Relaxed structures from a DFT study of the aqueous oxidation of the Si-Si bond of SiF3-SiH2BH3⁻ (a cluster model of boron-doped silicon) by peracetic acid; 3 further explicit waters, multistep oxidation

They can include metastable forms and fragments. Learned potentials proposed many of the starting structures.

The reactants' complex (1 B, 2 C, 3 F, 15 H, 6 O and 2 Si atoms, charge -1, singlet), relaxed in B3LYP-D4 in a continuum of water:
29
pbc="F F F"
B -3.745 0.224 0.053
Si -2.971 0.756 -1.726
Si -0.651 0.979 -1.651
F 0.14 -0.31 -1.08
F -0.142 2.187 -0.705
F 0.114 1.276 -3.046
O 2.543 -1.452 1.461
O 2.913 -1.268 0.091
C 2.973 0.03 -0.271
C 3.46 0.16 -1.682
O 2.694 0.951 0.47
O 0.655 1.225 2.397
O 0.24 -2.631 1.212
O -1.321 -0.664 2.134
H -3.364 -0.922 0.297
H -3.336 1.016 0.903
H -4.974 0.264 -0.025
H -3.121 -0.179 -2.887
H -3.326 2.098 -2.293
H -0.408 -1.947 1.544
H 2.903 0.967 -2.175
H 3.359 -0.78 -2.238
H 4.524 0.444 -1.646
H 0.369 2.131 2.21
H 1.379 1.055 1.757
H 1.651 -1.934 1.365
H 0.148 -3.389 1.809
H -2.034 -0.37 1.535
H -0.674 0.081 2.187

The products' complex (1 B, 2 C, 3 F, 15 H, 6 O and 2 Si atoms, charge -1, singlet), relaxed in B3LYP-D4 in a continuum of water:
29
pbc="F F F"
B -0.558 0.298 -2.943
Si 0.824 -0.657 -1.884
Si 2.244 0.967 0.429
F 3.186 0.068 1.343
F 3.235 1.81 -0.492
F 1.587 2.026 1.411
O 1.219 0.127 -0.407
O -0.031 -0.269 2.339
C -0.132 -1.541 2.016
C 0.961 -2.404 2.577
O -1.023 -1.988 1.294
O -0.464 2.837 -0.817
O -2.913 -0.658 -0.212
O -1.684 1.373 1.205
H -0.185 1.463 -3.132
H -0.638 -0.278 -4.032
H -1.657 0.295 -2.384
H 0.515 -2.049 -1.43
H 2.161 -0.792 -2.553
H -1.017 3.583 -1.095
H 0.608 -3.436 2.698
H 1.79 -2.404 1.849
H 1.341 -2.004 3.526
H -1.227 1.912 0.514
H -0.427 2.255 -1.603
H -2.483 -0.459 -1.065
H -2.243 -1.182 0.287
H -0.714 0.334 1.868
H -2.275 0.773 0.692

An intermediate (1 B, 2 C, 3 F, 15 H, 6 O and 2 Si atoms, charge -1, singlet), relaxed in B3LYP-D4 in a continuum of water:
29
pbc="F F F"
B -0.444 2.179 -2.434
Si 0.829 0.602 -2.317
Si 2.125 0.739 -0.353
F 3.39 -0.198 0.142
F 1.797 1.802 0.868
F 3.201 1.862 -1.067
O 0.93 -0.453 0.378
O 1.16 -0.749 1.791
C 0.183 -0.325 2.588
C 0.485 -0.618 4.027
O -0.831 0.24 2.203
O -0.374 -2.761 -0.291
O -2.563 -1.461 -1.102
O -2.073 0.727 -0.016
H 0.194 3.168 -2.802
H -1.362 1.932 -3.221
H -0.909 2.463 -1.318
H 0.189 -0.751 -2.372
H 1.838 0.541 -3.428
H 0.084 -3.253 -0.989
H 1.372 -1.251 4.141
H 0.649 0.343 4.54
H -0.394 -1.102 4.479
H -2.282 -0.19 -0.515
H 0.182 -1.96 -0.131
H -1.767 -2.021 -0.871
H -2.553 -1.378 -2.069
H -1.585 1.342 -0.636
H -1.473 0.53 0.776

A reactant or product on its own (1 B, 3 F, 5 H, 1 O and 2 Si atoms, charge -1, singlet), relaxed in B3LYP-D4 in a continuum of water:
12
pbc="F F F"
B 1.636 0.47 0.678
Si 0.049 -0.585 1.231
O -1.175 -0.543 0.003
Si -1.386 0.041 -1.441
F -2.834 -0.312 -1.995
F -1.265 1.626 -1.521
F -0.36 -0.523 -2.519
H 1.288 1.646 0.526
H 2.51 0.387 1.547
H 2.045 0.001 -0.39
H 0.215 -2.06 1.442
H -0.723 -0.148 2.439
